Sn6PbGeS8 (Pm) by a photovoltaic cell's simulation (drift-diffusion, with HSE06's gap and AMSET on r2SCAN's bands) => cell efficiency under the lamp 6.7 %, fill factor under the lamp 59 %, short-circuit current per watt under the lamp 400 mA/W, open-circuit voltage under the lamp 0.29 V
TaOI2Br (Cm), light: lamp, lifetime: 1, gap: HSE06, bands: semilocal by a photovoltaic cell's simulation (drift-diffusion, with HSE06's gap and AMSET on r2SCAN's bands) => cell efficiency under the lamp 8 %, open-circuit voltage under the lamp 0.80 V, short-circuit current per watt under the lamp 135 mA/W, fill factor under the lamp 75 %
SnS (P2_13), light: lamp, lifetime: 1, gap: HSE06, bands: semilocal by a photovoltaic cell's simulation (drift-diffusion, with HSE06's gap and AMSET on r2SCAN's bands) => cell efficiency under the lamp 13.2 %, open-circuit voltage under the lamp 1.02 V, short-circuit current per watt under the lamp 159 mA/W, fill factor under the lamp 81 %
Mg2PbO4 (Imma) by a photovoltaic cell's simulation (drift-diffusion, with HSE06's gap and AMSET on r2SCAN's bands) => cell efficiency under the lamp 21.3 %, fill factor under the lamp 71 %, short-circuit current per watt under the lamp 426 mA/W, open-circuit voltage under the lamp 0.70 V
SnAlGaCdP4 (I-4), light: lamp, lifetime: 1, gap: HSE06, bands: semilocal by a photovoltaic cell's simulation (drift-diffusion, with HSE06's gap and AMSET on r2SCAN's bands) => cell efficiency under the lamp 26.3 %, open-circuit voltage under the lamp 0.83 V, short-circuit current per watt under the lamp 407 mA/W, fill factor under the lamp 78 %
MgPbO3 (R3c), light: lamp, lifetime: 1, gap: HSE06, bands: semilocal by a photovoltaic cell's simulation (drift-diffusion, with HSE06's gap and AMSET on r2SCAN's bands) => cell efficiency under the lamp 11.6 %, open-circuit voltage under the lamp 1.00 V, short-circuit current per watt under the lamp 150 mA/W, fill factor under the lamp 77 %
BeCd3Te4 (Cmc2_1) by a photovoltaic cell's simulation (drift-diffusion, with HSE06's gap and AMSET on r2SCAN's bands) => cell efficiency under the lamp 28.7 %, fill factor under the lamp 78 %, short-circuit current per watt under the lamp 419 mA/W, open-circuit voltage under the lamp 0.87 V
chalcopyrite CdSiAs2, light: lamp, lifetime: 1, gap: G0W0, bands: semilocal by a photovoltaic cell's simulation (drift-diffusion, with G0W0's gap and AMSET on r2SCAN's bands) => cell efficiency under the lamp 21.4 %, open-circuit voltage under the lamp 0.61 V, short-circuit current per watt under the lamp 471 mA/W, fill factor under the lamp 74 %
Ba2AsI (R-3m), light: lamp, lifetime: 1, gap: HSE06, bands: semilocal by a photovoltaic cell's simulation (drift-diffusion, with HSE06's gap and AMSET on r2SCAN's bands) => cell efficiency under the lamp 19.3 %, open-circuit voltage under the lamp 0.83 V, short-circuit current per watt under the lamp 315 mA/W, fill factor under the lamp 73 %